Simulation summary

r²SCAN gives a neutral missing oxygen atom (VO) in KBa7Bi4Sc4O24 [P-43m, #215] a vacancy-induced change in total magnetic moment of 0.00 μB.

r²SCAN gives YAg2SnTe4 [R-3m, #166] an E_f of -0.6 eV per atom.

r2SCAN+rVV10 predicts that GaAl2P3 [Cmc21, #36] has a mean atomic volume of 20 Å3/atom.

r²SCAN predicts that Na2LaNbO5 [P4/nmm] has a mass density of 4.37 g cm⁻³, a formation energy ΔEcp relative to the most competing phases of 54 meV atom⁻¹ and an E_coh per atom of 5.82 eV per atom.

r²SCAN gives Ca2Pt3O8 [R-3m] a total magnetic moment per atom of 0.0 μ_B/atom.

r²SCAN predicts that Tl2ReO5 [P321, #150] has a total magnetic moment per atom of 0.0 μ_B/atom.

r²SCAN gives W8TcSi [Pmma, #51] an E_f of -0.1 eV per atom.

r2SCAN+U predicts that CoVO4 [Imma, #74] has a modulus of rigidity (G) of 108 GPa and an E of 272 GPa.

evGW0 gives Li2GeO3 [C2/c] a calculated energy band gap of 7.9 eV. In the lab, Li2GeO3 (phase not stated) shows an optical gap of 6.0 eV (approximate value, photoluminescence).

r²SCAN predicts that CeZrAs2 [R-3m, #166] has a mean atomic volume of 24 Å3/atom.

r²SCAN gives YAu3 [I4/mmm] an E_f of -0.7 eV per atom.

r2SCAN+rVV10 predicts that Se2S [C2] has a calculated energy band gap of 1.5 eV.

r2SCAN+rVV10 gives BiPtO [P4/nmm] a total magnetic moment per atom of 0.0 μ_B/atom.

r2SCAN+rVV10 predicts that Bi3Fe5O12 garnet has a mean atomic volume of 12 Å3/atom.

r²SCAN gives Sr3Rh2 [P4/mbm, #127] a mean atomic volume of 29 Å3/atom.

r²SCAN predicts that Mg4Zn3O7 [I4/mmm, #139] has a bulk modulus K of 178 GPa.